First-principles data

amorphous InGaZnO4 of low density (4.75 g/cm³), O atom (neighbours Ga at 1.79 Å (which has 4 O), In at 2.09 Å (5 O), In at 2.21 Å (4 O); 2.82 Å from the defect) at an O vacancy (charge 0; the missing O was bonded to 1 In, 1 Ga and 1 Zn; nearest metals In at 1.5 Å, Zn at 1.7 Å, Ga at 2.7 Å, Zn at 2.9 Å and Zn at 3.5 Å), 1 eV broadening, energy scale calibrated to ZnO's measured peak by r2SCAN with half a core hole (remark: such values missed their lab check; a learned potential made the glass; includes a lasting rearrangement of the glass) → oxygen K-edge XAS onset (0.25 Mb cross-section threshold) 531.37 eV, E_centroid (O K-edge XAS, 528–548 eV) 538.63 eV, O K-edge XAS peak position (1st of 5 peaks) 533.5 eV, energy of the 2nd of 5 peaks in the O K-edge XANES 535.5 eV, oxygen K-edge NEXAFS peak position (3rd peak out of 5) 537.3 eV, energy of the 4th of 5 peaks in the oxygen K-edge X-ray absorption spectrum 539.2 eV